DFT results

| Crystal | Space group | Functional | Result |
|---|---|---|---|
| Ba3Sc2Bi4 | C2/m | r2SCAN+rVV10 | u<sub>rms</sub>(Bi) along a at 298 K 0.119 Å; rms displacement u<sub>rms</sub> of Bi along [010] at T = 298 K 0.116 Å; root-mean-square displacement of bismuth along the c axis at 298 K 0.123 Å |
| La2CuSnO6 | P21/m | r²SCAN | u<sub>rms</sub>(La) along a at 298 K 0.074 Å; rms displacement u<sub>rms</sub> of La along [010] at T = 298 K 0.074 Å; root-mean-square displacement of lanthanum along the c axis at 298 K 0.080 Å; u<sub>rms</sub>(Cu) along a at 298 K 0.066 Å; rms displacement u<sub>rms</sub> of Cu along [010] at T = 298 K 0.062 Å; root-mean-square displacement of copper along the c axis at 298 K 0.090 Å |
| RuNa<sub>2</sub>O<sub>3</sub> | C2/c | r²SCAN | u<sub>rms</sub>(Na) along a at 298 K 0.095 Å; rms displacement u<sub>rms</sub> of Na along [010] at T = 298 K 0.098 Å; root-mean-square displacement of sodium along the c axis at 298 K 0.094 Å; u<sub>rms</sub>(Ru) along a at 298 K 0.057 Å; rms displacement u<sub>rms</sub> of Ru along [010] at T = 298 K 0.056 Å; root-mean-square displacement of ruthenium along the c axis at 298 K 0.062 Å |
| C<sub>6</sub>H<sub>8</sub>MnO<sub>4</sub>S<sub>2</sub> | P2<sub>1</sub>2<sub>1</sub>2 | r2SCAN+rVV10 | u<sub>rms</sub>(Mn) along a at 298 K 0.137 Å; rms displacement u<sub>rms</sub> of Mn along [010] at T = 298 K 0.105 Å; root-mean-square displacement of manganese along the c axis at 298 K 0.115 Å; u<sub>rms</sub>(H) along a at 298 K 0.225 Å; rms displacement u<sub>rms</sub> of H along [010] at T = 298 K 0.197 Å; root-mean-square displacement of hydrogen along the c axis at 298 K 0.198 Å |
| Ru<sub>4</sub>FeSr<sub>10</sub>O<sub>20</sub> | I4/m | r2SCAN+U | root-mean-square displacement of oxygen along the c axis at 298 K 0.093 Å; rms thermal displacement of O atoms normal to the c axis at 298 K 0.096 Å |
| MoY<sub>2</sub>O<sub>5</sub> | Pnma | r2SCAN+U | u<sub>rms</sub>(Y) along a at 298 K 0.061 Å; rms displacement u<sub>rms</sub> of Y along [010] at T = 298 K 0.056 Å; root-mean-square displacement of yttrium along the c axis at 298 K 0.060 Å; u<sub>rms</sub>(Mo) along a at 298 K 0.049 Å; rms displacement u<sub>rms</sub> of Mo along [010] at T = 298 K 0.046 Å; root-mean-square displacement of molybdenum along the c axis at 298 K 0.050 Å |
| HgNa<sub>2</sub>O<sub>2</sub> | I4/mmm | r²SCAN | root-mean-square displacement of sodium along the c axis at 298 K 0.106 Å; rms thermal displacement of Na atoms normal to the c axis at 298 K 0.114 Å; root-mean-square displacement of mercury along the c axis at 298 K 0.090 Å; rms thermal displacement of Hg atoms normal to the c axis at 298 K 0.106 Å; root-mean-square displacement of oxygen along the c axis at 298 K 0.095 Å; rms thermal displacement of O atoms normal to the c axis at 298 K 0.116 Å |
| RuSr<sub>3</sub>NaO<sub>6</sub> | R-3c | r²SCAN | root-mean-square displacement of oxygen along the c axis at 298 K 0.079 Å; rms thermal displacement of O atoms normal to the c axis at 298 K 0.084 Å |
| TiSr<sub>2</sub>O<sub>3</sub>F<sub>2</sub> | P4/nmm | r²SCAN | root-mean-square displacement of strontium along the c axis at 298 K 0.092 Å; rms thermal displacement of Sr atoms normal to the c axis at 298 K 0.085 Å; root-mean-square displacement of titanium along the c axis at 298 K 0.079 Å; rms thermal displacement of Ti atoms normal to the c axis at 298 K 0.067 Å; root-mean-square displacement of oxygen along the c axis at 298 K 0.108 Å; rms thermal displacement of O atoms normal to the c axis at 298 K 0.094 Å |
| α-MnAs | P6<sub>3</sub>/mmc | r²SCAN | root-mean-square displacement of manganese along the c axis at 298 K 0.079 Å; rms thermal displacement of Mn atoms normal to the c axis at 298 K 0.093 Å; root-mean-square displacement of arsenic along the c axis at 298 K 0.094 Å; rms thermal displacement of As atoms normal to the c axis at 298 K 0.081 Å |
| AgCuHgSnTe4 | I-4 | r2SCAN+rVV10 | root-mean-square displacement of tin along the c axis at 298 K 0.122 Å; rms thermal displacement of Sn atoms normal to the c axis at 298 K 0.121 Å; root-mean-square displacement of tellurium along the c axis at 298 K 0.131 Å; rms thermal displacement of Te atoms normal to the c axis at 298 K 0.130 Å |
| krausite (KFe(SO<sub>4</sub>)<sub>2</sub>·H<sub>2</sub>O) | - | r2SCAN+U | u<sub>rms</sub>(O) along a at 298 K 0.132 Å; rms displacement u<sub>rms</sub> of O along [010] at T = 298 K 0.131 Å; root-mean-square displacement of oxygen along the c axis at 298 K 0.136 Å |